crystal, case, functional, remark, ¹¹⁵In NQCC (C_Q) [MHz], η (EFG)
amorphous InGaO_x (In/Ga = 1/5), "In atom (with a share of the trapped electrons; neighbours O at 2.14, 2.22, 2.23 and 2.31 Å; nearest metal Ga at 2.74 Å; 2.18 Å from the defect) at an O vacancy (charge 0; the missing O was bonded to 1 In and 2 Ga; nearest metals Ga at 1.6 Å, Ga at 2.1 Å, In at 2.2 Å, Ga at 3.0 Å and Ga at 3.3 Å)", DFT-r2SCAN, "such values missed their lab check, which had only other elements; a learned potential made the glass", -302, 0.27